CuSr (P6_3/mmc), palladium substitutional on copper (Pd_Cu) (site 2 of 2), substituted fraction x = 1/16 by DFT-PBEsol => mean density of states in a window of roughly ±0.4 eV centred on EF 0.581 states/eV per atom
CdCuAgGeSe4 (I-4) by DFT-r2SCAN => calculated energy gap between occupied and unoccupied states 0.123 eV
CrTi3N4 (Pmmm), manganese substitutional on titanium (Mn_Ti) (site 2 of 2), substituted fraction x = 1/12 by DFT-r2SCAN => energy of substitution 2.50 eV
PdHfSi2 (Pmc2_1), (010)-oriented surface, 7.0 Å slab by DFT-HSE06 (remark: doubtful: it includes the strain energy of another functional's geometry) => surface energy 2.57 J m-2
Cd6SrRa2As6 (P-31m) by DFT-PBEsol => volume 27.0 Å³/atom
HfPd8Al2 (Immm), neutral Al vacancy, 33-atom cell, from the pure elements by DFT-HSE06 (remark: doubtful: it includes the strain energy of another functional's geometry) => E_form 3.65 eV
GaZn2Au, slab model of the (110) surface, thickness ≈ 7 Å, Ag substituted for the outermost Au by WC => mean density of states in a window of roughly ±0.2 eV centred on EF 0.270 states/eV per atom
GaIn2P2Sb (I-4m2), (100)-oriented surface, 10.5 Å slab by PBEsol+D3(BJ) => CBM depth below vacuum 4.17 eV